{"compound": "TiIrO4", "space_group": "Pmn21, no. 31", "method": "MACE-MPA-0 (machine-learned potential)", "E_form [eV per atom]": -2.01}
{"compound": "LaAg4Zn8", "space_group": "C2/m", "method": "PBEsol", "density of electronic states g(E) within roughly 0.4 eV on either side of the Fermi level [states/eV per atom]": 0.460}
{"compound": "NbFeSe2", "space_group": "P21/c", "system": "Ru substituting for Fe, 1 in 8", "method": "HSEsol", "cell spin magnetic moment [Bohr magnetons]": 15.22, "maximum spin magnetic moment on a single atom [Bohr magnetons]": 3.174}
{"compound": "delafossite silver gallate", "space_group": "R-3m, no. 166", "system": "substitutional germanium impurity at the silver site (GeAg), site fraction 1/7", "method": "vdW-DF2", "computed largest energy gap near the Fermi level [eV]": 1.311, "computed energy separation between the highest filled and lowest empty states [eV]": 0.000, "measured": "undoped AgGaO2 (α, R-3m): band gap = 2.4 eV"}